Simulation summary

1. amorphous In-Ga-Zn-O (In:Ga:Zn = 2:1:3), O atom (bonded to 1 In and 3 Zn at 1.92 to 2.18 Å), non-defective cell, melt-quench realization 2: LAK on r2SCAN geometries (remark: such values missed their lab check; a learned potential made the glass; the sign means little, as η is near 1) quadrupole coupling C_Q of ¹⁷O -2.79 MHz
2. a-InZnO (In:Zn = 1:3), O atom (bonded to 5 Zn; to 4 Zn without the defect; 3.79 Å from the defect) at an O vacancy holding one H (charge -1; as H on metal; the missing O was bonded to 1 In and 3 Zn; nearest metals Zn at 1.5 Å, Zn at 1.8 Å, In at 2.0 Å, Zn at 2.5 Å and Zn at 3.1 Å): HSE06 on r2SCAN geometries (remark: such values missed their lab check; a learned potential made the glass; it may ionize in a larger cell; metals trap two of the electrons, and in HSE06 such forms are almost never as stable as charge +1) quadrupole coupling C_Q of ¹⁷O 1.94 MHz